First-principles data

According to rev-vdW-DF2, Ru(hfac)2(CO)2 adsorbed on Ru(0001) precovered with 12.6 Si per nm² (1.59 nm² cell, hfac: hexafluoroacetylacetonate) (remark: an adsorbed state may be short-lived; the layer has a lower arrangement that the search missed; the search may have missed a lower arrangement of the layer) has a longest C-F bond length in the adsorbate of 1.36 Å.
According to rev-vdW-DF2, adsorbed SiOC(CF3)(CHC(CF3)(O)) on Ir(100) (remark: some starts fell apart, so it may be short-lived) has a longest C-F bond length in the adsorbate of 1.36 Å.